{"compound": "CaPd6Y", "space_group": "P-6m2, No. 187", "system": "neutral missing Pd atom (v(Pd)) (site 1 of 2), 24 atoms per supercell, pure elements as reference", "method": "r2SCAN+SOC", "E_f [eV]": 1.15}
{"compound": "Ag5Al3", "space_group": "P-4m2, No. 115", "method": "PBEsol", "density of states within about 0.4 eV of the Fermi energy [states/eV per atom]": 0.265}
{"compound": "Fe3Ni", "space_group": "P2/m", "system": "Co substituting for Fe (8-fold site), 16.7% Co", "method": "HSE06", "density of states within about 0.4 eV of the Fermi energy [states/eV per atom]": 0.271, "degree of spin polarisation around E_F [%]": -12.77, "net spin magnetisation per cell [μB]": 18.36, "largest atomic spin magnetic moment [μB]": 3.151}
{"compound": "Au4Rh", "system": "slab model of the (101) surface, t_film ≈ 10 Å, surface ∥ parent {531}_cubic", "method": "HSE06", "calculated energy gap [eV]": 0.00}
{"compound": "InBi2Te4", "space_group": "R-3m", "system": "sheet, 2 layers", "method": "r2SCAN+D4", "density of states within about 0.2 eV of the Fermi energy [states/eV per atom]": 0.459}
{"compound": "PdTl2Br2Cl4", "space_group": "I4/mmm", "method": "r2SCAN", "V/N [Å³ per atom]": 27.6}
{"compound": "AlN7Sc6", "space_group": "R-3m, No. 166", "system": "Ge replacing N (Ge(N)) (site 1 of 4), 4.76% Ge-doped", "method": "r2SCAN", "remark": "doubtful: the moment doesn't fit the electron count, so bands are partly filled on this k-mesh", "calculated energy gap between occupied and unoccupied states [eV]": 0.000}
{"compound": "orthorhombic LaO3Ti", "space_group": "Pnma, No. 62", "system": "Mn replacing Ti (Mn(Ti)), on 1 of 8 sublattice sites", "method": "HSE06", "net spin magnetisation per cell [μB]": 3, "largest atomic spin magnetic moment [μB]": 4.315}
{"compound": "NaGeP", "space_group": "R3m", "system": "Ca substituting for Na, 1 in 16", "method": "r2SCAN", "calculated widest DOS gap near the Fermi level E_F [eV]": 0.808, "calculated energy gap between occupied and unoccupied states [eV]": 0.000}
{"compound": "Al4Ni3Pt (100)", "space_group": "I4/mmm, No. 139", "system": "6.2 Å thick film", "method": "PBEsol", "specific surface energy [J m-2]": 1.64}
{"compound": "N3NbZr3 (010)", "space_group": "Cmcm, No. 63", "system": "9.0 Å thick film", "method": "WC", "remark": "doubtful: it includes the strain energy of another functional's geometry", "specific surface energy [J m-2]": 1.71}
{"compound": "beta-cristobalite O2Si", "space_group": "I-42d, No. 122", "system": "Re replacing Si (Re(Si)), on 1 of 16 sublattice sites", "method": "DD-r2SCANH", "calculated energy gap between occupied and unoccupied states [eV]": 5.984, "net spin magnetisation per cell [μB]": 1, "largest atomic spin magnetic moment [μB]": 0.574}